First-principles data

Crystal  Space group  Case  Functional  Remark  Result
HCOOH* dissociation into HCO* and OH* on Mo(110) with 1.7 preadsorbed (CH3)3CN per nm²  -  1.75 nm² cell  optB88-vdW//rev-vdW-DF2  the same calculation in rev-vdW-DF2 missed its lab check on clean surfaces' barriers; the clean surface's cell may differ in width  energy of the transition state less that on the clean surface, both relative to the gas -0.02 eV
hydroxylated α-Al2O3(0001), with 15.3 bridging OH per nm²  -  band of the O-H stretch of hydrogen-bonded OH bonded to two Al (the lower in wavenumber of 2 such; one mode per cell) at the reacting site before the step O-SiMe3* + Al2Me6 → O-Al2Me5* + SiMe4 (earlier: SiMe3(NMe2) binds at O-H and loses NMe2 as HNMe2), 1.4 nm² cell  rev-vdW-DF2  such values missed their lab check in r2SCAN+rVV10  harmonic wavenumber 3441 cm-1
amorphous In-Ga oxide (In:Ga = 1:2)  -  O atom (bonded to 2 In and 2 Ga; 3.04 Å from the defect) at an O vacancy (charge 0; the missing O was bonded to 1 In and 2 Ga; nearest metals Ga at 1.5 Å, In at 1.5 Å, Ga at 2.5 Å, Ga at 3.3 Å and In at 3.4 Å)  DFT-r2SCAN  not checked against measurements; a learned potential made the glass; with the core hole its sign may differ  initial-state O 1s binding-energy shift (relative to its element's mean in the defect-free film) -0.25 eV; initial-state O 1s binding-energy shift (relative to the same atom without the defect) -0.08 eV
acidic Sc–N hydrolysis (cluster: ScCl2(H2O)-NHSc(OH)2(H2O), model for: ScN, etchant: aq. H3O⁺)  -  3 further explicit waters, etchant at 1 mol/L, hydrolysis  PBE0-D3(BJ)/SMD//B3LYP-D4  this method missed its lab check; the metal has fewer neighbors than in many solids, so may react far more easily than its film; the metal may hold too few waters; ωB97M-V's barriers on metals are below measured ones; forms with a further bridge, which can be much lower, were left out  Gibbs energy barrier at 25 °C (largest rise from the reactants or any minimum reached first) 59.0 kJ/mol; log10 of the Eyring rate per bond in s⁻¹ (25 °C, 1 mol/L of etchant) 2.5
Ga dangling bond (backed by two As and one O) with added OH near the interface of Al2O3 on Ga-terminated GaAs(001)  -  0.5 Å into the GaAs from interface 2, the lower cation-terminated (001) face of GaAs against Al2O3  DFT-r2SCAN  one site in one model; the site was built around H, so may be tight; a lower structure may be missing; not checked against measurements  binding energy (positive if bound) relative to a free OH radical (charge 0 before and after) 4.34 eV; binding energy (positive if bound) relative to a free OH radical (Fermi level at the VBM of GaAs) 3.79 eV; binding energy (positive if bound) relative to a free OH radical (Fermi level at mid-gap of GaAs) 4.22 eV; binding energy (positive if bound) relative to a free OH radical (Fermi level at the CBM of GaAs) 4.29 eV
cubic boron nitride  -  C-on-B substitution paired with an O-on-N substitution (C(B)–O(N)), charge +1, spin 1/2, about C3v symmetry, nucleus: C with 3 N at 1.44 Å, part of the defect and with the most spin  r²SCAN on HSE06 geometries  -  net spin on the atom (in its Voronoi cell) 0.693 electrons
interstitial H near the interface of orthorhombic Hf0.5Zr0.5O2(100) on amorphous Al2O3  -  1.4 Å into the orthorhombic Hf0.5Zr0.5O2 from interface 1, bonded to 1 O + 1 Zr at charge +1, bonded to 2 Hf + 1 Zr at charge -2, Fermi level at the VBM of orthorhombic Hf0.5Zr0.5O2, against H2 molecules  DFT-r2SCAN  one site in one model; not checked against measurements  formation energy (charge +1) -2.13 eV; formation energy (charge -1) 4.25 eV; formation energy (charge -2) 9.33 eV
hexagonal La2O3  P-3m1  Hf on La's site next to interstitial O, charge +1, on the O site with 6 La at 2.73 Å, atom: Hf with 6 O at 2.06 to 2.24 Å, part of the defect  DFT-r2SCAN  -  Bader charge of Hf (ground state) 2.56 e